Within QSGW, ordered La2Se1.5S1.5 in Pm (1 + 1 superlattice) is found to have a strong-absorption edge at α = 10 × 10⁴ cm⁻¹ of 3.415 eV, a 589 nm reflectivity of 22.95 %, a refractive index at a wavelength of 589 nm of 2.839, a k (589 nm) of 0.013, a refractive index at a wavelength of 193 nm of 2.689 and a k (193 nm) of 1.969.

Fe3Si in Pm-3n was studied in DFT-r2SCAN (remark: doubtful), where its element-resolved orbital moment for the most magnetic element equals 0.057 μB.

WMoRuRh in P4mm (1 + 1 superlattice) was studied in DFT-PBEsol, where its computed energy gap equals 0.00 eV.

Hf3Zr3FeSe2 in P-62m (1 + 1 superlattice) was studied in rVV10, where its V/N equals 19.6 A^3/atom.

Within LAK, Pb2HfZrO6 in Amm2 (1 + 1 superlattice) is found to have a direction-averaged hole mass mh (harmonic mean) of 0.622 m_e.

Within r²SCAN-L, YNi2Ge2 in P4/nmm (remark: doubtful: it includes the strain energy of another functional's geometry) is found to have a formation energy per atom of -0.67 eV atom⁻¹.

Within SevenNet-0 (machine-learned potential), Hf3Zr3Ru4Ir2 in Pmma (2 + 2 superlattice) is found to have a V/N of 17.6 A^3/atom.

Within PET-OMat-S (machine-learned potential), CsBiTe2 in R3m is found to have a V/N of 42.2 A^3/atom.

Within DFT (LDA), NbIrCo2 in Ama2 is found to have a N(E) within ~0.4 eV of EF of 1.024 states/eV per atom and a highest spin magnetic moment among all atomic sites of 0.003 μB.

TaTiSi2 in P2_1/m (4 + 4 superlattice) was studied in DFT-r2SCAN, where its mean interatomic distance between titanium and its 7 nearest neighbouring atoms equals 2.614 angstrom and its mean interatomic distance between tantalum and its 7 nearest neighbouring atoms equals 2.642 angstrom.

Within DFT-PBEsol, BaSrMg6Ag4 in Pmmm (1 + 1 superlattice) is found to have a V/N of 24.0 A^3/atom.

Ir2Co2SiGe in P4mm (1 + 1 superlattice) was studied in WC, where its N(E) within ~0.4 eV of EF equals 1.097 states/eV per atom, its electron spin polarization in an energy window around EF equals -20.83 % and its highest spin magnetic moment among all atomic sites equals 0.707 μB.